First-principles data

formula	space group	system	theory	result
SrHfBi2Sb2	Aem2, #39	-	WC	electronic DOS in a window of about ±0.4 eV centered on the Fermi energy 0.521 states/eV per atom
KPCO	R3m	-	DFT-PBEsol	E_f -0.59 eV per atom
Ti4S4Te3Se	-	sheet, isotropic in-plane strain of +2.4%	DFT-PBEsol	theoretical bandgap energy 0.00 eV
SnZnO2	P4mm, #99	under 3 GPa pressure	HSE06@PBE	theoretical lowest direct band-gap energy E_dir 1.567 eV
GdScO3	Pnma	+1% biaxial strain in the (001) plane	MACE-MPA-0+D3(BJ) (machine-learned potential)	energy relative to the unstrained structure 2.222 meV per atom; half-trace of the in-plane stress tensor (compression negative) 2.810 GPa
CuZnO2	Cm	at 12 GPa	HSEsol	theoretical bandgap energy 0.00 eV
Ge2Sc2Te5	P-3m1, #164	under uniaxial strain of +3% in the [1-100] direction, other dimensions fixed	rVV10	nearest-neighbor distance averaged over all atoms 2.970 Å; shortest Ge–neighbor distance in the first coordination shell 3.027 Å; distance from Ge to its farthest first-shell neighbor 3.081 Å
YSc2Ga2N5	R3m, #160	-	DFT (r2SCAN)	theoretical lowest direct band-gap energy E_dir 1.363 eV